Q: What does r2SCAN+rVV10 give for YbPb2P2 (space group R-3m, No. 166)?
A: The free-carrier plasma frequency is 1.29 eV, the root-mean-square Fermi velocity is 3.55 ×10⁵ m/s, the ρ_0λ product is 110 ×10⁻¹⁶ Ω m², the smallest principal plasma frequency is 1.15 eV, the maximum Drude plasma frequency is 1.35 eV and the resistivity scaling figure of merit ρλ for the best axis is 102 ×10⁻¹⁶ Ω m².

Q: What does HSE06 hybrid DFT give for RbTbCdTe3 (space group Cmcm, No. 63) (remark: 4f levels left out)?
A: The calculated E_g (direct) is 2.22 eV, the calculated band gap including spin-orbit coupling is 1.92 eV and the calculated spin-orbit-corrected direct band-gap energy is 1.98 eV.

Task: estimate the r2SCAN meta-GGA result for Li2MgPd2ZnGa2 (space group P-4m2).
Answer: maximum ρλ over the transport axes 11.0 ×10⁻¹⁶ Ω m²

Task: estimate the r2SCAN meta-GGA result for K2PtF6 (space group P-3m1).
Answer: band gap pressure coefficient 2.9 meV/GPa, calculated volume deformation potential of the band gap a_V -0.10 eV, calculated V(∂E_g^dir/∂V) -0.23 eV and bulk modulus under hydrostatic loading 33.0 GPa

As measured, AgVO3 (orthorhombic) has a density of 5200 kg/m³.
Task: estimate the r2SCAN meta-GGA result for AgVO3 (space group P21/m).
Answer: E_hull 7 meV per atom, cohesive energy of the solid 5.06 eV atom⁻¹ and calculated density 4.63 g/cm3

Q: What does r2SCAN shifted to the HSE06 gap give for DyTmO2(OH)2 (space group Pm)?
A: The long-wavelength refractive index is 1.83, the high-frequency dielectric constant ε_∞ is 3.35, the refractive index at 589 nm is 1.85, the double refraction at long wavelengths is 0.048, the birefringence (λ = 589 nm) is 0.049 and the Abbe no. is 53.

Q: What does r2SCAN+rVV10 give for BaAl2Se4 (space group I422, No. 97)?
A: The electron mass m* in the basal (ab) plane is 0.58 mₑ and the effective mass of electrons along the crystallographic c axis is 0.45 mₑ.

Q: What does r2SCAN meta-GGA give for Sc2WRu5Si2 (space group P4/mbm, No. 127)?
A: The electric field gradient asymmetry η at the silicon nucleus is 0.30.

Q: What does r2SCAN+rVV10 give for Sn3TeSe3 (space group P21/m)?
A: The Sn 5s partial density of states at the Fermi level per eV per Sn atom is 0.19, the Sn 5p partial density of states at the Fermi level per eV per Sn atom is 0.11, the Te 5s partial density of states at the Fermi level per eV per Te atom is 0.009, the Te 5p partial density of states at the Fermi level per eV per Te atom is 0.29 and the Se 4p partial density of states at the Fermi level per eV per Se atom is 0.29.

Task: estimate the r2SCAN+U result for SnVSbO6 (space group P-31c, No. 163).
Answer: magnitude of the V spin magnetic moment with spin-orbit coupling 1.53 μB

Task: estimate the r2SCAN meta-GGA result for the 119Sn Mössbauer spectrum of LaNi2Sn2 (space group P4/nmm, No. 129).
Answer: average isomer shift relative to CaSnO3 or SnO2 1.70 mm/s

Task: estimate the r2SCAN+U result for Ag2FeNpO6 (space group C2/m, No. 12).
Answer: avg. Bader vol. (Ag) 16.6 Å³, avg. Bader vol. (Fe) 7.5 Å³, avg. Bader vol. (Np) 12.9 Å³ and avg. Bader vol. (O) 11.6 Å³

Q: What does r2SCAN meta-GGA give for the 193Ir Mössbauer spectrum of Mg2Ir2Ge (space group C2/c, No. 15)?
A: The Ir Mössbauer isomer shift with respect to iridium metal is 1.03 mm/s.

Task: estimate the r2SCAN meta-GGA result for Au4ZnAl2 (space group Pbam, No. 55).
Answer: Au 5d partial density of states at the Fermi level per eV per Au atom 0.066, Zn 3d partial density of states at the Fermi level per eV per Zn atom 0.007 and Al 3p partial density of states at the Fermi level per eV per Al atom 0.37

Task: estimate the r2SCAN+rVV10 result for CsAgS4 (space group P2_12_12_1, No. 19).
Answer: E_hull 4 meV per atom, cohesive energy of the solid 3.20 eV atom⁻¹ and calculated density 3.79 g/cm3

Q: What does r2SCAN meta-GGA give for Mg2Au6Sn (space group C2/m, No. 12)?
A: The Bader partial charge averaged over Mg sites is 1.65 e, the Bader partial charge averaged over Au sites is -0.63 e and the Bader partial charge averaged over Sn sites is 0.45 e.

Q: What does r2SCAN meta-GGA give for AcNiSn2 (space group Cmcm, No. 63)?
A: The ε′(633 nm) is 3.0 and the absorptive part ε_2 of the complex permittivity for 633 nm light is 18.

Task: estimate the r2SCAN meta-GGA result for Pb3(IO3)2Cl4 (space group C2/c, No. 15).
Answer: stiffness coefficient c46 -1.1 GPa

Q: What does r2SCAN meta-GGA give for ZrAl2B28 (space group P1, No. 1)?
A: The E_hull is 3 meV per atom, the cohesive energy of the solid is 6.13 eV atom⁻¹ and the calculated density is 3.05 g/cm3.

Q: What does r2SCAN meta-GGA give for V3MoMn2 (space group P4/mmm, No. 123)?
A: The N(E_F) is 0.37 per eV per atom.

Q: What does r2SCAN meta-GGA give for Y6Pd2Al (space group Immm, No. 71)?
A: The electron occupation of the 4d subshell per yttrium atom is 2.0, the centre of gravity of the occupied Y 4d states with respect to the Fermi energy is -1.54 eV, the electron occupation of the 4d subshell per palladium atom is 9.2, the centre of gravity of the occupied Pd 4d states with respect to the Fermi energy is -3.74 eV, the electron occupation of the 3p subshell per aluminum atom is 2.5 and the centre of gravity of the occupied Al 3p states with respect to the Fermi energy is -1.72 eV.

Q: What does HSE06 hybrid DFT give for Cs3TaF8 (space group P63mc)?
A: The calculated E_g (direct) is 6.20 eV, the calculated band gap including spin-orbit coupling is 6.11 eV and the calculated spin-orbit-corrected direct band-gap energy is 6.11 eV.

Q: What does r2SCAN meta-GGA give for CaAuGaAl (space group Amm2, No. 38)?
A: The maximum ρλ over the transport axes is 32.9 ×10⁻¹⁶ Ω m².

Task: estimate the r2SCAN meta-GGA result for Mg5Cu (space group P4/mmm, No. 123).
Answer: interband ε_2 at 0.5 eV 109, interband ε_2 at 0.75 eV 93, interband ε_2 at 1 eV 44, interband ε_2 at 1.25 eV 34, interband ε_2 at 1.5 eV 23 and interband ε_2 at 2 eV 10